Calculated properties

1. elementary step *SiI3N(C(CH3)(NCH3))(CH3) → *SiI2N(C(CH3)(NCH3))(CH3) + *I over CoSi2(111) (Si-terminated): rev-vdW-DF2 transition-state Si–I bond length for the bond being broken 2.78 angstrom, TS imaginary mode frequency with a frozen slab (absolute value) 36 cm-1, Bader charge on the adsorbate in the transition state (net) -0.48 e, ZPVE correction to the forward barrier height -0.01 eV
2. dissociation of adsorbed SiFI into adsorbed SiF and I on the Co/Si-terminated CoSi(100) surface: rev-vdW-DF2 transition-state Si–I bond length for the bond being broken 3.56 angstrom, TS imaginary mode frequency with a frozen slab (absolute value) 30 cm-1, Bader charge on the adsorbate in the transition state (net) -0.03 e, ZPVE correction to the forward barrier height -0.01 eV
3. dissociation of adsorbed SiI3 into adsorbed SiI2 and adsorbed I on the Ru/Si-terminated (110) surface of CsCl-type RuSi: rev-vdW-DF2 transition-state Si–I bond length for the bond being broken 3.50 angstrom, TS imaginary mode frequency with a frozen slab (absolute value) 26 cm-1, Bader charge on the adsorbate in the transition state (net) -0.22 e, ZPVE correction to the forward barrier height -0.02 eV
4. Si-terminated NiSi2(111): SiI2OC(CH3)(CHC(CH3)(O))* -> SiIOC(CH3)(CHC(CH3)(O))* + I*: rev-vdW-DF2 transition-state Si–I bond length for the bond being broken 3.09 angstrom, TS imaginary mode frequency with a frozen slab (absolute value) 85 cm-1, Bader charge on the adsorbate in the transition state (net) -1.64 e, ZPVE correction to the forward barrier height -0.02 eV